Simulation summary

With PBEsol, we obtain for Fr2NbOF5 (I4mm, No. 107) (remark: without LO-TO splitting) an ω_max(Γ) of 870 cm⁻¹.

Calculations on ordered CdPbSe0.5S1.5 (C2, No. 5) with LDA (remark: without LO-TO splitting) yield an ω_max(Γ) of 244 cm⁻¹.